Calculated properties

compound; space group; case; method; remark; result
ScHf4Rh5; P4/mmm; (110) face, film thickness 6.9 Å; DFT (r2SCAN); -; "mean distance to the closest neighbouring atom 2.714 angstrom; film thickness measured between the outermost atomic centers 4.725 angstrom; minimum nearest-neighbour distance 2.604 angstrom"
Ir4Cu3O12; Im-3; substitutional Mn on the Cu site, on 1 of 6 sublattice sites; DFT-PBEsol; -; "total magnetic moment per cell 1.575 Bohr magnetons; largest local magnetic moment (spin contribution) 3.179 Bohr magnetons"
CaMg5Ag2; Immm; -; mBEEF; -; density of electronic states g(E) within roughly 0.2 eV on either side of the Fermi level 0.469 states/eV per atom
MgAl2SnO6; R3; -; rSCAN; doubtful: it includes the strain energy of another functional's geometry; enthalpy of formation -2.78 eV per atom